{"formula": "hexagonal zirconium boride", "sg": "P6/mmm", "case": "Fe solute, element-rich limits at μi = μi(pure element) or where a vacancy formation energy reaches zero, other compounds neglected", "xc": "r²SCAN", "remark": "not checked against measurements; may not be converged with the cell's size; this route is in doubt", "equilibrium activation energy of diffusion as an interstitial, from its most stable site (Zr-rich) [eV]": 6.17, "equilibrium activation energy of diffusion as an interstitial, from its most stable site (B-rich) [eV]": 8.08}
{"formula": "w-aluminium nitride", "case": "vacancy–beryllium complex (V_N–Be_Al), charge -1, spin 1/2, about Cs symmetry, nucleus: N with 4 Al at 1.86 to 1.94 Å, 4.78 Å from the atom with the most spin, mean of 2 alike", "xc": "HSE", "isotropic ¹⁴N hyperfine coupling a [MHz]": 25.4, "axial ¹⁴N hyperfine coupling b (A∥ = a + 2b) [MHz]": 1.94, "net spin on the atom (in its Voronoi cell) [electrons]": 0.050, "net s spin on the atom (in its PAW sphere) [electrons]": 0.009, "net p spin on the atom (in its PAW sphere) [electrons]": 0.024}
{"formula": "the gas-phase protolysis Ir(CH2CHCHCH2)Cp + HI → Ir(CH2CHCHCH2)I + CpH", "xc": "transition-state theory with Eckart tunneling on PW6B95-D3(BJ)//ωB97X-D3(BJ)", "remark": "the same calculation in ωB97M-V missed its lab check on rates", "log10 of the rate constant in cm³ molecule⁻¹ s⁻¹ (100 °C, high-pressure limit)": -27.0, "log10 of the rate constant in cm³ molecule⁻¹ s⁻¹ (200 °C, high-pressure limit)": -24.1, "log10 of the rate constant in cm³ molecule⁻¹ s⁻¹ (300 °C, high-pressure limit)": -22.3, "log10 of the rate constant in cm³ molecule⁻¹ s⁻¹ (400 °C, high-pressure limit)": -20.9}
{"formula": "Si–O bond cleavage in Si(OH)F2-OH by H3PO4 with H3O⁺ in aqueous solution", "case": "3 extra explicit H2O, [preassociated etchant] = 1 M, associative mechanism", "xc": "LC-ωPBE-D3(BJ)/SMD//B3LYP-D4", "remark": "this method missed its lab check", "Gibbs energy of the reactant complex relative to the separated reactants (25 °C) [kJ/mol]": 31.0, "Gibbs energy of the first transition state relative to the separated reactants (Si-O forms, 25 °C) [kJ/mol]": 47.4, "Gibbs energy of the first intermediate relative to the separated reactants (adduct, 25 °C) [kJ/mol]": 21.8, "Gibbs energy of the second transition state relative to the separated reactants (H transfer, 25 °C) [kJ/mol]": 41.6, "Gibbs energy of the second intermediate relative to the separated reactants (adduct, 25 °C) [kJ/mol]": 35.5, "Gibbs energy of the third transition state relative to the separated reactants (Si-O breaks, 25 °C) [kJ/mol]": 46.5}
{"formula": "silicon-doped wurtzite Zn0.67Mg0.33O (2.08% of the cation sites) with 2.08% compensating cation vacancies", "case": "zero stress, one Zn30Mg16SiO48 special quasirandom structure (SQS)", "xc": "r2SCAN+rVV10", "effective coordination number of Zn": 3.9, "mean bond length of Zn [Å]": 1.966, "effective coordination number of Mg": 4.0, "mean bond length of Mg [Å]": 1.961, "effective coordination number of Si": 4.0, "mean bond length of Si [Å]": 1.653}
{"formula": "wet-etch step in which H3PO4 in water breaks the Cd-Se bond of the CdSe cluster model Cd(OH)(H2O)2-SeH", "case": "1 M etchant, +3 explicit H2O, direct reaction, no adduct formed", "xc": "ωB97M-V/C-PCM//B3LYP-D4", "remark": "this method missed its lab check; the change with temperature is unreliable; the metal has fewer neighbors than in many solids, so may react far more easily than its film; the metal may hold too few waters; ωB97M-V's barriers on metals are below measured ones", "log10 of the Eyring rate per bond in s⁻¹ (80 °C, 1 mol/L of etchant)": 5.8, "log10 of the Eyring rate per bond in s⁻¹ (160 °C, 1 mol/L of etchant)": 7.4}
{"formula": "amorphous oxide of In and Ga in the atomic ratio 3:1", "case": "O atom (bonded to 3 In; 3.00 Å from the defect) at an O vacancy with one H 3.7 Å away (charge -1; as H on metal; the missing O was bonded to 2 In and 1 Ga; the metals nearest to the vacant site are In at 2.0 Å, In at 2.0 Å, In at 3.4 Å, In at 3.4 Å and In at 3.5 Å)", "xc": "HSE06 on r2SCAN geometries", "remark": "such values missed their lab check; a learned potential made the glass; metals trap two of the electrons, and in HSE06 such forms are almost never as stable as charge +1", "quadrupole coupling C_Q of ¹⁷O [MHz]": 4.23}
{"formula": "alpha-quartz SiO2(0001) carrying 9.7 geminal silanols per square nanometre", "case": "band of the O-H stretch of hydrogen-bonded OH bonded to Si (3 modes per cell) at the reacting site after the step O-H* + HfCl4 → O-HfCl3* + HCl, 1.4 nm² supercell", "xc": "rev-vdW-DF2", "remark": "such values missed their lab check in r2SCAN+rVV10; the product may have lower forms", "harmonic wavenumber (intensity-weighted mean) [cm-1]": 3188}